YCo₂Ga₂ (space group I4/mmm, no. 139) | r2SCAN | E_f -0.39 eV atom⁻¹
Ga₆AlP₃As₄ (space group Imm2, no. 44) | PBEsol | E_f -0.36 eV atom⁻¹
TiMnCoSn (space group F4̄3m, no. 216) | PET-OMat-S (machine-learned potential) | E_f -0.27 eV atom⁻¹
PdNiGe (space group P4/nmm) | r2SCAN | E_f -0.44 eV atom⁻¹
Zr₃TaSi₄C₈ (space group P1, no. 1) | TM (remark: doubtful: it includes the strain energy of another functional's geometry) | E_f -0.10 eV atom⁻¹
IrSnTe₄ (space group P2/m, no. 10) | r2SCAN+D3(BJ) | E_f -0.27 eV atom⁻¹
B2 HfIr | RPA@PBEsol (remark: doubtful: it includes the strain energy of another functional's geometry) | E_f -0.87 eV atom⁻¹ [experiment: HfIr (phase not stated): formation enthalpy = -196.1 kJ/mol, or -1.016 eV/atom (crystal structure not reported)]
W₂RuCo₂Si₄ (space group P3m1, no. 156) | PBEsol | E_f -0.29 eV atom⁻¹
MnIrCoSn (space group F4̄3m, no. 216) | SevenNet-0 (machine-learned potential) | E_f -0.17 eV atom⁻¹
VMoIr₁₀ (space group Imm2, no. 44) | optB88-vdW (remark: doubtful: it includes the strain energy of another functional's geometry) | E_f -0.24 eV atom⁻¹
Sc₆P₂SbAs₃ (space group Cm, no. 8) | HSE06 (remark: doubtful: it includes the strain energy of another functional's geometry) | E_f -1.54 eV atom⁻¹
FePd₄In₅ (space group P4/mmm, no. 123) | SevenNet-l3i5 (machine-learned potential) | E_f -0.33 eV atom⁻¹
Zr₂PdAuGa₄ (space group Amm2, no. 38) | r2SCAN | E_f -0.61 eV atom⁻¹
TiPdPb (space group F4̄3m, no. 216) | r2SCAN | E_f -0.39 eV atom⁻¹
TiTaS₂Te₂ (space group P3m1, no. 156) | LDA (remark: doubtful: it includes the strain energy of another functional's geometry) | E_f -0.94 eV atom⁻¹
Ir₇Sn (space group Fm3̄m, no. 225) | r2SCAN+rVV10 (remark: doubtful: it includes the strain energy of another functional's geometry) | E_f -0.01 eV atom⁻¹
Sr₆N₂BiP (space group Fm3̄m, no. 225) | PET-OMAD-S+D3(BJ) (machine-learned potential) | E_f -1.01 eV atom⁻¹
C₄H₄S₂ (space group P2₁, no. 4) | r2SCAN+rVV10 | E_f 0.19 eV atom⁻¹
TaNi₇ (space group C2/m, no. 12), magnetic ordering: ferromagnetic | SCAN+rVV10 (remark: doubtful: it includes the strain energy of another functional's geometry) | E_f -0.13 eV atom⁻¹
La₂Pd₂Tl (space group P4/mbm, no. 127) | r2SCAN | E_f -0.85 eV atom⁻¹
NiSiP₂ (space group Ima2, no. 46) | PBEsol | E_f -0.26 eV atom⁻¹
Pd3Co2AgIn2 (space group R3m) | PBEsol | E_f -0.03 eV atom⁻¹
MgLaPt₂Al₂ (space group P3̄m1, no. 164) | SCAN+rVV10 | E_f -1.20 eV atom⁻¹
HfTeSe₄ (space group P2/m, no. 10) | LAK (remark: doubtful: it includes the strain energy of another functional's geometry) | E_f -0.67 eV atom⁻¹